MoO2(acac)2 adsorbed on Mo(321) (acac: acetylacetonate) was studied in rev-vdW-DF2 (remark: some starts fell apart, so it may be short-lived), where its shortest bond from adsorbate Mo to surface Mo equals 2.62 Å, its shortest H-Mo distance (adsorbate H, surface Mo) equals 2.17 Å, its shortest C-Mo distance (adsorbate C, surface Mo) equals 2.27 Å, its shortest O-Mo distance (adsorbate O, surface Mo) equals 1.92 Å, its d_max(C-C) within the adsorbate equals 1.52 Å and its d_max(Mo-O) within the adsorbate equals 2.19 Å.